We ran HISS on vacant O site near the boundary between non-crystalline ZrO2 and non-crystalline Al2O3 (a-ZrO2 side, 0.6 Å from interface 2, local coordination 1 Al + 3 Zr) (remark: one site in one model; shallow levels aren't counted; a nearby site is lower; a lower state of another sort isn't counted; a lower structure may be missing) and found that its lowest-formation-energy charge state with the Fermi level at the valence band edge of amorphous ZrO2 is 2 e and its stable charge q with the Fermi energy at the amorphous ZrO2 conduction-band edge is 0.00 e.